First-principles data

| compound | symmetry | case | theory | remark | result |
|---|---|---|---|---|---|
| CuSrSF(100) surface | P4/nmm, No. 129 | 9.7 Å thin film | HSE06 | - | average nearest-neighbor distance 2.348 angstrom; slab thickness between the outermost nuclei 8.504 angstrom; minimum nearest-neighbour distance 2.234 angstrom |
| CsH(10-10) surface | P6_3/mmc, No. 194 | 18.6 Å thin film | HSE06 | - | conduction band minimum below the vacuum level 0.42 eV |
| ScFeIrRh | F-43m | - | PBEsol+DMFT | - | calculated bandgap energy 0.00 eV |
| TiSbTe(001) surface | Immm, No. 71 | 12.9 Å thin film | PBEsol | - | γ_surf 1.49 J m-2 |
| AlMg3Ba2 | R-3m, No. 166 | Pb at the Al position, on 1 of 4 sublattice sites | PBEsol | - | electronic DOS in a window of about ±0.4 eV centered on the Fermi energy 0.786 states/eV per atom |
| GaPtZr4 | I422, No. 97 | Hf at the Zr position, on 1 of 16 sublattice sites | rev-vdW-DF2 | doubtful: it includes the strain energy of another functional's geometry | ΔE_sub 0.05 eV |
| VSn2Se6 | P-31m | - | rev-vdW-DF2 | - | volume per atom 24.3 Å³ per atom |
| InNiRh2B | P4/mmm, No. 123 | - | r2SCAN | doubtful: the average over energy may be far from the value at the Fermi level itself, and can even change the other way | electronic DOS in a window of about ±0.4 eV centered on the Fermi energy 0.355 states/eV per atom |
| SnTa(001) surface | P2_13, No. 198 | 5.4 Å thin film | PBEsol | - | γ_surf 1.42 J m-2 |
| AuYMg2 | Cmcm, No. 63 | - | PET-OMAD-S (machine-learned potential) | - | incompressibility 60 GPa |
| SrAgAl2Si | Imm2 | (100) surface, 8.4 Å film | PET-OMat-S (machine-learned potential) | - | γ_surf 0.85 J m-2 |
| Pb2CN2BrCl | Cm, No. 8 | - | Hartree-Fock | doubtful: it includes the strain energy of another functional's geometry | mixing energy relative to Pb2CN2Cl2 and Pb2CN2Br2 in the C2/m structure -0.208 meV/atom |